Relaxed structures from a DFT study of MoF6 adsorbed on hydroxylated bixbyite In2O3(111), with 3.4 bridging OH per nm²

They can include metastable forms and reference structures, such as a clean host or a free molecule. Learned potentials proposed many of the starting structures, and made any amorphous part.

A slab (F6H12In48MoO78), relaxed in r2SCAN+rVV10 with the first 49 atoms held:
145
Lattice="14.3236 0 0 -7.1618 12.4046 0 0 0 32" pbc="T T F"
H 4.276 0.312 5.001
H 11.913 3.546 5
H 5.291 8.563 5
H 0.086 6.326 5.257
H -1.729 9.163 5.256
H 1.632 9.319 5.257
O 4.125 0.157 5.938
O 12.12 3.493 5.937
O 5.232 8.755 5.94
O -0.043 6.332 6.211
O 1.694 9.202 6.211
O -1.659 9.272 6.21
O 3.449 5.996 6.622
O -3.696 6.417 6.621
O 0.241 12.394 6.621
O 8.838 3.029 6.812
O 5.363 3.233 6.812
O 7.277 6.14 6.812
O 10.528 0.131 6.859
O 2.008 3.218 6.858
O 8.942 9.053 6.859
In -1.904 5.331 7.169
In 3.492 8.091 7.17
In -1.595 11.385 7.169
In 3.666 1.933 7.328
In 7.031 1.986 7.265
In 10.812 2.209 7.328
In 9.084 5.096 7.264
In 5.364 5.319 7.264
In 7 8.26 7.328
In -0.003 8.269 7.389
In 1.7 5.216 7.525
In -3.497 8.32 7.525
In 1.79 11.269 7.525
In 0.347 2.245 7.673
In -5.394 10.978 7.673
In 5.04 11.583 7.672
O 1.87 0.644 7.817
O 12.826 1.298 7.816
O 6.782 10.46 7.818
O -0.257 4.351 8.133
O 3.517 10.007 8.134
O -3.268 10.448 8.133
O 5.279 0.783 8.196
O 11.002 4.181 8.196
O 5.197 7.437 8.195
O -1.653 7.294 8.305
O 1.667 7.327 8.305
O -0.021 10.185 8.306
O 7.342 2.211 9.343
O 5.449 4.937 9.321
O 8.716 5.171 9.332
O 3.474 2.339 9.522
O 7.455 8.204 9.512
O 10.541 1.845 9.566
O 1.957 4.897 9.678
O -3.923 8.265 9.675
O 1.966 11.657 9.721
O -5.563 11.141 9.841
O 0.282 2.016 9.852
O 5.267 11.649 9.857
In 2.058 0.872 10.171
In 5.434 1.273 10.212
In 12.528 1.336 10.181
In 10.488 4.027 10.215
In 5.568 7.048 10.199
In 6.891 10.171 10.164
In 0.023 4.159 10.28
In -3.599 10.328 10.299
In 3.576 10.297 10.287
In 7.156 4.106 10.36
In -2.069 7.387 10.441
In 3.817 4.212 10.463
In 1.801 6.947 10.465
In 8.897 6.967 10.451
In 0.261 10.468 10.452
In 8.783 1.191 10.577
O -1.643 9.532 10.731
O -0.282 6.268 10.755
O 1.904 9.025 10.78
O -1.907 3.385 10.925
O 5.209 9.011 10.924
O -3.25 12.382 10.955
O 10.828 5.913 11.106
O 3.769 6.412 11.14
O 6.941 0.079 11.18
O 5.581 3.043 11.361
O 8.873 3.29 11.433
O 7 6.01 11.364
O 1.61 0.957 12.295
O 7.163 10.479 12.3
O 12.525 0.986 12.409
O 0.354 3.995 12.436
O 3.633 10.607 12.416
O 3.321 4.068 12.469
O 9.015 7.472 12.451
O -3.925 10.192 12.465
O 9.205 0.955 12.719
O 0.265 10.15 12.663
O 1.489 7.029 12.82
O -1.894 7.608 12.764
In -0.329 6.082 12.932
In -1.834 9.662 12.924
In -1.501 3.095 13.026
In 2.071 9.163 13.028
In 5.368 9.355 13.093
In -3.712 12.321 13.115
In 7.126 12.392 13.219
In 3.487 6.069 13.337
In 10.643 6.328 13.3
In 0.113 12.324 13.347
In 5.156 3.157 13.434
In 7.268 6.276 13.44
In 1.898 2.926 13.487
In 8.731 2.97 13.546
In 8.739 9.28 13.465
In 3.656 12.354 13.534
O -1.985 5.049 13.653
O 6.89 2.017 13.834
O 3.767 8.153 13.78
O -1.835 11.559 13.79
O 8.941 5.035 13.865
O 5.462 5.223 13.87
O 3.63 1.807 14.041
O 6.915 8.274 14.033
O 0.044 1.958 14.345
O 11.108 2.605 14.309
O -5.523 11.393 14.395
O 5.484 11.362 14.374
O 1.824 11.234 14.459
O 2.186 4.788 14.681
O -4.1 8.103 14.665
H -0.23 1.984 15.276
H 5.483 11.408 15.339
H -5.463 11.515 15.35
H 1.875 11.347 15.415
F 10.639 0.549 15.599
H 2.23 4.824 15.64
H -4.168 7.974 15.616
F 9.137 2.458 15.665
Mo 11.126 2.504 16.102
F -1.684 3.626 16.116
F 12.644 1.377 16.429
F 10.47 4.123 16.699
F 10.51 1.831 17.715

A slab (F6H12In48MoO78), relaxed in r2SCAN+rVV10 with the first 49 atoms held:
145
Lattice="14.3236 0 0 -7.1618 12.4046 0 0 0 32" pbc="T T F"
H 4.276 0.312 5.001
H 11.913 3.546 5
H 5.291 8.563 5
H 0.086 6.326 5.257
H -1.729 9.163 5.256
H 1.632 9.319 5.257
O 4.125 0.157 5.938
O 12.12 3.493 5.937
O 5.232 8.755 5.94
O -0.043 6.332 6.211
O 1.694 9.202 6.211
O -1.659 9.272 6.21
O 3.449 5.996 6.622
O -3.696 6.417 6.621
O 0.241 12.394 6.621
O 8.838 3.029 6.812
O 5.363 3.233 6.812
O 7.277 6.14 6.812
O 10.528 0.131 6.859
O 2.008 3.218 6.858
O 8.942 9.053 6.859
In -1.904 5.331 7.169
In 3.492 8.091 7.17
In -1.595 11.385 7.169
In 3.666 1.933 7.328
In 7.031 1.986 7.265
In 10.812 2.209 7.328
In 9.084 5.096 7.264
In 5.364 5.319 7.264
In 7 8.26 7.328
In -0.003 8.269 7.389
In 1.7 5.216 7.525
In -3.497 8.32 7.525
In 1.79 11.269 7.525
In 0.347 2.245 7.673
In -5.394 10.978 7.673
In 5.04 11.583 7.672
O 1.87 0.644 7.817
O 12.826 1.298 7.816
O 6.782 10.46 7.818
O -0.257 4.351 8.133
O 3.517 10.007 8.134
O -3.268 10.448 8.133
O 5.279 0.783 8.196
O 11.002 4.181 8.196
O 5.197 7.437 8.195
O -1.653 7.294 8.305
O 1.667 7.327 8.305
O -0.021 10.185 8.306
O 7.319 2.237 9.327
O 5.439 4.946 9.322
O 8.72 5.218 9.322
O 10.539 1.852 9.525
O 3.471 2.338 9.538
O 7.451 8.22 9.518
O 1.947 4.876 9.689
O -3.9 8.278 9.688
O 1.959 11.647 9.698
O 5.254 11.643 9.844
O 0.28 2.009 9.855
O -5.563 11.151 9.854
In 12.517 1.336 10.146
In 2.044 0.881 10.218
In 5.405 1.278 10.216
In 10.493 4.065 10.192
In 5.561 7.069 10.204
In 6.884 10.183 10.165
In 0.032 4.123 10.319
In 7.155 4.141 10.335
In -3.583 10.333 10.316
In 3.57 10.314 10.299
In 8.761 1.195 10.477
In 3.82 4.215 10.473
In 1.784 6.92 10.458
In 8.902 6.998 10.461
In -2.048 7.384 10.458
In 0.265 10.488 10.459
O -0.294 6.213 10.787
O 1.88 9.019 10.759
O -1.601 9.526 10.773
O -1.926 3.396 10.903
O 5.19 9.03 10.938
O -3.285 12.391 10.977
O 10.834 5.935 11.126
O 3.764 6.426 11.128
O 6.893 0.063 11.152
O 5.618 3.05 11.36
O 8.884 3.337 11.362
O 7.005 6.035 11.361
O 12.526 0.962 12.308
O 7.147 10.49 12.296
O 1.578 1.031 12.391
O 9.168 0.917 12.511
O 3.339 4.089 12.472
O 9.02 7.495 12.465
O -3.873 10.173 12.473
O 3.587 10.631 12.46
O 0.288 3.885 12.551
O 1.483 6.984 12.781
O -1.839 7.602 12.804
O 0.375 10.212 12.795
In 2.097 9.071 12.944
In -1.695 3.079 13.008
In -0.327 6.004 12.976
In -1.77 9.667 12.96
In 5.359 9.398 13.11
In -3.69 12.312 13.152
In 7.11 12.387 13.226
In 3.516 6.066 13.341
In -3.671 6.362 13.32
In 0.153 12.396 13.344
In 8.827 2.995 13.418
In 5.246 3.188 13.431
In 7.288 6.31 13.44
In 10.816 0.082 13.466
In 8.756 9.308 13.485
In 1.976 2.947 13.576
O -2.038 5.025 13.709
O 3.779 8.145 13.769
O -1.781 11.578 13.781
O 3.773 1.815 13.941
O 7.021 2.093 13.903
O 8.954 5.048 13.881
O 5.5 5.246 13.868
O 6.916 8.308 14.031
O 10.805 2.338 14.137
O -5.465 11.389 14.325
O 5.414 11.444 14.374
O -0.607 1.839 14.5
O 2.216 4.863 14.655
O -4.097 8.109 14.678
O 1.932 11.901 14.689
H 11.061 2.619 15.039
H 5.594 11.493 15.325
H -5.594 11.646 15.254
F 1.529 2.126 15.584
H 2.129 4.871 15.613
H -4.119 8.024 15.636
H 1.903 11.923 15.65
F 0.225 0.167 16.106
F 12.29 3.066 16.229
Mo -0.412 2.028 16.285
F 0.117 3.817 16.421
F 12.556 0.935 16.996
F 0.452 1.86 17.912

A slab (F6H12In48MoO78), relaxed in r2SCAN+rVV10 with the first 49 atoms held:
145
Lattice="14.3236 0 0 -7.1618 12.4046 0 0 0 32" pbc="T T F"
H 4.276 0.312 5.001
H 11.913 3.546 5
H 5.291 8.563 5
H 0.086 6.326 5.257
H -1.729 9.163 5.256
H 1.632 9.319 5.257
O 4.125 0.157 5.938
O 12.12 3.493 5.937
O 5.232 8.755 5.94
O -0.043 6.332 6.211
O 1.694 9.202 6.211
O -1.659 9.272 6.21
O 3.449 5.996 6.622
O -3.696 6.417 6.621
O 0.241 12.394 6.621
O 8.838 3.029 6.812
O 5.363 3.233 6.812
O 7.277 6.14 6.812
O 10.528 0.131 6.859
O 2.008 3.218 6.858
O 8.942 9.053 6.859
In -1.904 5.331 7.169
In 3.492 8.091 7.17
In -1.595 11.385 7.169
In 3.666 1.933 7.328
In 7.031 1.986 7.265
In 10.812 2.209 7.328
In 9.084 5.096 7.264
In 5.364 5.319 7.264
In 7 8.26 7.328
In -0.003 8.269 7.389
In 1.7 5.216 7.525
In -3.497 8.32 7.525
In 1.79 11.269 7.525
In 0.347 2.245 7.673
In -5.394 10.978 7.673
In 5.04 11.583 7.672
O 1.87 0.644 7.817
O 12.826 1.298 7.816
O 6.782 10.46 7.818
O -0.257 4.351 8.133
O 3.517 10.007 8.134
O -3.268 10.448 8.133
O 5.279 0.783 8.196
O 11.002 4.181 8.196
O 5.197 7.437 8.195
O -1.653 7.294 8.305
O 1.667 7.327 8.305
O -0.021 10.185 8.306
O 7.318 2.256 9.322
O 5.455 4.952 9.324
O 8.722 5.217 9.329
O 10.549 1.842 9.521
O 3.477 2.338 9.511
O 7.444 8.217 9.525
O 1.943 4.883 9.684
O -3.908 8.276 9.687
O 1.962 11.635 9.701
O 0.289 2.021 9.849
O -5.557 11.14 9.839
O 5.245 11.64 9.855
In 6.89 10.191 10.142
In 2.056 0.872 10.162
In 5.413 1.287 10.202
In 12.529 1.345 10.172
In 10.5 4.053 10.206
In 5.558 7.072 10.211
In 0.002 4.143 10.317
In -3.582 10.331 10.308
In 3.561 10.322 10.326
In 7.165 4.136 10.365
In 3.823 4.205 10.437
In 8.758 1.202 10.463
In 1.804 6.927 10.451
In 8.905 6.991 10.466
In -2.05 7.393 10.461
In 0.249 10.504 10.458
O -0.266 6.266 10.798
O 1.891 9.016 10.796
O -1.618 9.527 10.762
O -1.933 3.39 10.94
O -3.269 12.386 10.944
O 5.199 9.05 10.955
O 6.875 0.076 11.12
O 10.847 5.936 11.136
O 3.767 6.392 11.148
O 5.594 3.051 11.362
O 8.889 3.33 11.377
O 6.994 6.037 11.371
O 12.632 0.932 12.309
O 1.65 0.976 12.306
O 7.224 10.523 12.279
O 3.29 3.982 12.42
O 9.146 0.836 12.454
O 0.261 3.951 12.49
O 9.018 7.487 12.47
O -3.883 10.198 12.481
O 3.589 10.573 12.578
O 0.318 10.256 12.727
O 1.555 6.987 12.846
O -1.839 7.626 12.809
In -0.322 6.04 12.978
In 2.02 9.109 12.991
In -1.777 9.693 12.956
In -1.706 3.065 13.103
In 5.443 9.538 13.077
In -3.672 12.335 13.11
In 0.002 0.026 13.213
In 7.322 0.015 13.334
In 3.439 5.901 13.315
In 10.652 6.346 13.333
In 5.227 3.13 13.438
In 7.259 6.291 13.44
In 10.815 0.175 13.504
In 1.868 2.88 13.467
In 8.961 2.953 13.455
F 3.948 8.019 13.521
In 8.764 9.3 13.467
O -2 5.067 13.773
O -1.795 11.617 13.779
O 7.047 2.128 13.859
O 8.936 5.057 13.88
O 5.425 5.221 13.854
O 10.89 2.284 14.027
O 6.882 8.325 13.997
O 3.671 1.819 14.051
O 0.014 1.942 14.403
O -5.504 11.402 14.4
O 5.487 11.502 14.377
O 2.121 4.722 14.662
O -4.112 8.129 14.686
O 1.89 12.06 14.704
F 1.849 9.015 15.094
H 5.475 11.24 15.305
H -0.124 1.941 15.357
H -5.426 11.513 15.354
H 1.864 11.529 15.508
H 2.271 4.795 15.608
H -4.139 8.04 15.643
F 4.342 9.442 15.811
F 3.357 7.01 15.926
Mo 2.987 8.61 16.837
F 2.388 10.323 17.255
F 1.386 7.89 17.405
O 3.902 8.327 18.197
